DFT results

ordered Cd0.125Zn0.875S (space group Pm), Se substituting for S (SeS) (site 6 of 8), substitution level 1/16 by PBE0 -> calculated max. energy gap near EF 3.592 eV, calculated E_gap (HOMO-LUMO) 3.592 eV
ε-FeSi (space group P213) by DFT (LDA) -> calculated E_gap (HOMO-LUMO) 0.121 eV
ThNAt (space group P4/nmm), isolated sheet, 1 ML by r²SCAN+D3(BJ) -> electron effective mass m* 0.56 m_0
h-boron nitride, Pb substituting for B (PbB), substitution level 1/24 by rVV10 -> cell spin magnetic moment 1 μB, maximum spin magnetic moment on a single atom 0.153 μB
Cd2MgSe3 (10-10) surface (space group P-3m1), film thickness 6.8 Å by PET-OMAD-S (machine-learned potential) -> E_surf 0.65 J/m²
ordered Rb2In0.5Ga2.5 (space group Imm2) by DFT-HSE06 -> calculated band gap 0.54 eV
W5Ta2 (space group R-3m) by EAM (force field) -> G_VRH 126.5 GPa, Hill-averaged Young's modulus 328.1 GPa, C11 446.9 GPa, C12 188.4 GPa, C13 177.7 GPa, C33 443.8 GPa
ordered CdS0.125Se0.125Te0.75 (space group Cm), neutral vacant Cd site (VCd) (site 2 of 8), 32-site supercell, all Δμ = 0 relative to the elemental phases by DFT-HSE06 (remark: doubtful: it includes the strain energy of another functional's geometry) -> defect formation energy 3.80 eV
AuYLaSi3 (space group Fmmm), neutral Si self-interstitial (Si_i), supercell size: 24 atoms by DFT-PBEsol -> electronic density of states near the Fermi level (within about 0.4 eV) 0.333 states/eV per atom
TaVPt6 (space group P4/mmm) by DFT-PBEsol -> electronic density of states near the Fermi level (within about 0.4 eV) 0.811 states/eV per atom, spin polarisation near the Fermi level 67.88 %, maximum spin magnetic moment on a single atom 1.857 μB
Ru2SrO6 (space group P-31m) by DFT-r2SCAN -> cell volume per atom 13.6 A^3/atom
CoTlF6 (space group R-3), Sc substituting for Co (ScCo), substitution level 1/4 by DFT-PBEsol -> electronic density of states near the Fermi level (within about 0.4 eV) 0.366 states/eV per atom, spin polarisation near the Fermi level -92.71 %, cell spin magnetic moment 12 μB, maximum spin magnetic moment on a single atom 3.050 μB
Ga3Cu4AgY2 (space group P-4m2), neutral vacant Y site (VY), 30-site supercell, all Δμ = 0 relative to the elemental phases by DFT-r2SCAN -> defect formation energy 4.05 eV
indium phosphate (InPO4) (space group I-4), neutral vacant P site (VP), supercell size: 30 atoms by DFT-r2SCAN -> maximum spin magnetic moment on a single atom 0.423 μB
Zr8Bi (space group I4/mmm), (001) surface, 8.4 Å film by DFT-r2SCAN -> average nearest-neighbor distance 3.045 angstrom, distance between the top and bottom atomic planes of the slab 6.848 angstrom, minimum interatomic distance 3.001 angstrom
CdCa2As2 (space group Cmc21), neutral vacant As site (VAs) (8-fold site), 30-site supercell, all Δμ = 0 relative to the elemental phases by mBEEF (remark: doubtful: it includes the strain energy of another functional's geometry) -> defect formation energy 3.11 eV